Calculated properties

When Mg on Si's site in 3C-SiC in F-43m (3C polytype, charge 0, spin 1, about C3v symmetry) is calculated with DD-PBE0 on HSE06 geometries, the net unpaired spin on all carbon atoms combined is 1.83 electrons, the net unpaired spin on all magnesium atoms combined is 0.10 electrons and the net unpaired spin on all silicon atoms combined is 0.07 electrons.